Calculated properties

defect complex of an oxygen vacancy and an added fluorine atom near the a-HfO2/a-In2O3 heterointerface, depth in a-In2O3 = 6.5 Å, relative to interface 1 by HSE (remark: one site in one model; a lower structure may be missing; not checked against measurements) => passivation energy with respect to molecular F2 for E_F at midgap of amorphous In2O3 (exothermic < 0) -3.38 eV, reaction energy for passivating the defect with HF and liberating 1/2 H2, Fermi level at the middle of the amorphous In2O3 band gap (exothermic negative) -0.48 eV
the aqueous half-reaction [Ru(C4H4O6)(H2O)4]⁺ + e⁻ ⇌ [Ru(C4H4O6)(H2O)3] + H2O, ligand, in any protonation state: L-tartrate by ωB97M-V/C-PCM//B3LYP-D4 with no outer waters and a literature proton hydration energy (remark: the same calculation in ωB97M-V/SMD missed its lab check) => standard electrode potential relative to the standard hydrogen electrode (SHE) 0.52 V
bare (0001) face of ruthenium, reaction HfCp(OMe)3 → Hf(C5H5)(OMe)2* + OMe* (HfCp(OMe)3 = (cyclopentadienyl)trimethoxohafnium) at a full inhibitor layer of acetic acid (bound by AcOH → C2H3O2* + ½ H2; 7.6 per nm²), less one molecule per cell,, A = 1.57 nm² per cell by optB88-vdW//r²SCAN+rVV10 (remark: not checked against measurements; an unconfirmed saddle; the inhibitors move aside, over an unknown barrier) => E_TS relative to the separated reactants 1.10 eV, E_a from the adsorbed state 2.07 eV, shift of the transition-state energy by the inhibitor, inhibited less uninhibited surface, each at its best site 3.03 eV
zinc blende InP, F at an interstitial site by HSE (remark: a lower state may be missing; this method missed its lab check) => most positive stable charge state 1 e, lowest value of q among the stable charge states -1 e
GaAs in F-43m, ordered alloy with C substituting for 1 of 8 Ga atoms, F-43m Ga7CAs8 cell, zero net charge, (111)[11-2] shear deformation with all other strains free to relax by HSE06 on r²SCAN geometries (remark: not checked against measurements; a rough estimate, from a coarse k-mesh; earlier instabilities weren't tested) => estimated ideal shear strength (ISS) at the peak strain from r2SCAN 5.49 GPa
isolated neutral As–Zr diatomic system, lowest-energy state found, with respect to the isolated atoms by scalar-relativistic CCSD(T) (remark: not checked against measurements) => interaction energy at a separation of 0.9 Å 245.2 eV, interaction energy at a separation of 1 Å 160.5 eV, interaction energy at a separation of 1.1 Å 105.4 eV, interaction energy at a separation of 1.2 Å 69.08 eV, interaction energy at a separation of 1.3 Å 45.30 eV, interaction energy at a separation of 1.4 Å 29.71 eV
the reaction MoO((CH3)3CN)* → MoO* + (CH3)3CN* on Mo(321) by RPBE//rev-vdW-DF2 => transition-state energy relative to the adsorbed reactant 0.64 eV
surface decomposition of Al(CH2CHCH2)* to Al* + CH2CHCH2* on the mixed Al/Rh termination of RhAl(110) by harmonic transition-state theory on r²SCAN+rVV10//rev-vdW-DF2 (remark: the same calculation in rev-vdW-DF2 missed its lab check on barriers) => log10(k_f/s⁻¹) at 200 °C 4.6, log10(k_f/s⁻¹) at 300 °C 5.7, log10(k_f/s⁻¹) at 400 °C 6.5, lg(k_rev/s⁻¹) at 300 °C, site-normalised, unit coverages 6.7
amorphous Si3N4 with 4.3 NH2 and 4.3 NH per nm², reaction N-H* + MoCp2H2 → N-MoH2(C5H5)* + CpH (MoCp2H2 = bis(cyclopentadienyl)dihydridomolybdenum) at a full inhibitor layer of acetylacetone (enol) (bound by Hacac + NH2* → C5H7O2* + NH3; 3.4 per nm²), 1.16 nm² cell by r²SCAN+rVV10 (remark: not checked against measurements; a structure isn't fully relaxed; from a constrained structure, not a true saddle; its edge-sharing tetrahedra may be unusually reactive; one patch of a glass that a learned potential made; the slab has a lower form) => E_TS relative to the separated reactants 7.19 eV, E_a from the adsorbed state 7.87 eV, shift of the transition-state energy by the inhibitor, inhibited less uninhibited surface, each at its best site 5.79 eV
transition state for WF6 + cyclo[OSiH2OSiH2] → W(OSiH2OSiH2F)F5 in the gas phase, singlet path; second reactant: a molecular model of a siloxane ring of two Si; surface modeled: silica by ωB97X-D3(BJ) => r(W–F) for the bond being broken 2.16 angstrom, W-F Mayer bond order (breaking bond) 0.42, r(Si–O) for the bond being broken 1.90 angstrom, Si-O Mayer bond order (breaking bond) 0.57, forming W–O bond length 2.01 angstrom, Mayer bond order of the forming W-O bond 0.70
4H-SiC in P6_3mc, S at the C position, at a hexagonal (h) C lattice site, total spin moment 0 μB in the +2 charge state and 1 μB in the +1 charge state by DD-r²SCAN (remark: such values missed their lab check) => Franck–Condon energy E_FC in final charge state +2, from the ground-state geometry of initial charge state +1 0.75 eV, HR factor, q = +2, starting at the q = +1 geometry 13, effective vibrational energy ħΩ of the charge +2 state along the +2/+1 configuration coordinate 56 meV, effective vibrational energy ħΩ of the charge +1 state along the +2/+1 configuration coordinate 46 meV, photoluminescence linewidth at 0 K for recombination of a valence-band hole with the defect in charge state +1 0.53 eV
gas-phase dissociative ionization e⁻ + Ta(O)H(OiPr)2 → TaO(OiPr)2 + H⁺ + 2 e⁻ by ωB97M-V//ωB97X-D3(BJ) (remark: not checked against measurements) => reaction threshold energy from thermochemistry at 0 K 16.96 eV
ligand redistribution InCl3(g) + SiH2Cl2(g) → InHCl2(g) + SiHCl3(g) by transition-state theory with Eckart tunneling on CCSD(T)//ωB97X-D3(BJ) (remark: not checked against measurements; its basis overbinds saddles with such heavy atoms, so the barrier is probably too low) => base-10 logarithm of the limiting high-pressure rate constant k_∞ in cm³ molecule⁻¹ s⁻¹ at 100 °C -24.8, base-10 logarithm of the limiting high-pressure rate constant k_∞ in cm³ molecule⁻¹ s⁻¹ at 200 °C -22.7, base-10 logarithm of the limiting high-pressure rate constant k_∞ in cm³ molecule⁻¹ s⁻¹ at 300 °C -21.3, base-10 logarithm of the limiting high-pressure rate constant k_∞ in cm³ molecule⁻¹ s⁻¹ at 400 °C -20.3
gas-phase dissociative electron attachment e⁻ + MoCl(OMe) → MoCl⁻ + OCH3 by B2GP-PLYP-D3(BJ)//ωB97X-D3(BJ) (remark: not checked against measurements; a ground state's spin is unsure) => reaction threshold energy from thermochemistry at 0 K 2.59 eV
decomposition of adsorbed COH to adsorbed OH and adsorbed atomic carbon on Si-terminated TaSi2(10-12) by RPBE//rev-vdW-DF2 (remark: not checked against measurements; the surface itself rearranges) => Δ_rE for separately adsorbed species -0.81 eV
CH3CHCH on the N/Ti-terminated (100) surface of TiN by optB88-vdW//rev-vdW-DF2 (remark: the same calculation in rev-vdW-DF2 missed its lab check) => formation energy ΔE_f with respect to gaseous CH4 and H2 2.96 eV
gas-phase dissociation SnH(OMe)⁻ → Sn(OMe) + H⁻ by ωB97M-V//ωB97X-D3(BJ) (remark: not checked against measurements) => dissociation energy D_0 2.80 eV
isolated neutral V–Lu diatomic system, lowest-energy state found, with respect to the isolated atoms by scalar-relativistic r²SCAN (remark: not checked against measurements) => interaction energy at a separation of 0.3 Å 9124.9 eV, interaction energy at a separation of 0.35 Å 6066.8 eV, interaction energy at a separation of 0.4 Å 4123.0 eV, interaction energy at a separation of 0.45 Å 2856.2 eV, interaction energy at a separation of 0.5 Å 2030.0 eV, interaction energy at a separation of 0.6 Å 1095.4 eV
Si-I, C at an interstitial site, charge +1, spin 1/2, about C2v symmetry, nucleus: Si with 4 Si at 2.29 to 2.36 Å, 3.39 Å from the atom with the most spin, mean of 2 alike by r²SCAN on HSE06 geometries => site spin magnetisation (Voronoi-cell integration) 0.040 electrons
La2O3 in P-3m1, A-type structure, in shear on (11-20) along [0001], other stresses relaxed by GGA-PBEsol (remark: the same calculation in r2SCAN missed its lab check; the indices depend on the axes' setting, which may be turned 180° about c from the usual one) => ideal shear strength (first maximum of the true stress) 5.99 GPa
H_i defect in amorphous In-Ga-Zn oxide, cation ratio In:Ga:Zn = 2:1:1, model 5 (171 atoms/cell) by HSE06 (relaxed in HSE06) + transition-state theory with r²SCAN prefactors (remark: a learned potential made the glass; the activation energy is too high, to judge by measurements) => log10 D (cm²/s) at 100 °C, q = +1 -22.4, log10 D (cm²/s) at 200 °C, q = +1 -17.9, log10 D (cm²/s) at 300 °C, q = +1 -15.0, log10 D (cm²/s) at 400 °C, q = +1 -12.9
gas-phase dissociation YMe2(OH)⁺ → YMe(OH) + CH3⁺ by ωB97M-V//ωB97X-D3(BJ) (remark: not checked against measurements) => dissociation energy D_0 4.83 eV
product complex of the gas-phase protolysis Hf(N(CH3)2)4 + HCl → Hf(N(CH3)2)3Cl + HN(CH3)2, multiplicity: singlet by ωB97X-D3(BJ) => S − S(separated reactants) at 298 K and 1 bar -158.1 J/(mol K), Σq_Hirshfeld (atoms of reactant 1) 0.17 e
a single Mo adatom on Ta(110) with Au in a quarter of its top layer by r²SCAN+rVV10 (remark: the added element's arrangement is assumed) => shortest distance to an Ta atom at the transition state of the lowest-barrier hop 2.39 angstrom, saddle-point height over the outermost atom of the clean surface, lowest-energy hopping path 1.88 angstrom, Bader charge at the saddle point of the lowest-barrier hop -0.02 e, adatom spin moment magnitude (Hirshfeld) at the lowest-barrier hopping saddle point 2.20 μB